- hexagonal BN, oxygen-oxygen pair (O_N–O_N), at the measured lattice, charge -1, spin 1/2, about C1 symmetry, nucleus: B with 2 N at 1.45 to 1.48 Å and 1 B at 1.63 Å, 1.63 Å from the atom with the most spin: r2SCAN on HSE06 geometries e²qQ/h for ¹¹B 3.27 MHz, integrated spin magnetization in the atom's Voronoi volume 0.212 electrons